Simulation summary

Zr2Ni9In intermetallic (P4/mmm) was studied in DFT-r2SCAN, where its Zr–Ni nearest-neighbor distance equals 2.60 angstrom, its NN Ni–Ni separation equals 2.61 angstrom and its Ni–In nearest-neighbor distance equals 2.62 angstrom.

the calcium cobalt carbide Ca3CoC4 (C2/m) was studied in DFT-r2SCAN, where its NN C–C separation equals 1.30 angstrom, its Co–C nearest-neighbor distance equals 1.83 angstrom, its Ca–C nearest-neighbor distance equals 2.52 angstrom and its Ca–Co nearest-neighbor distance equals 2.70 angstrom.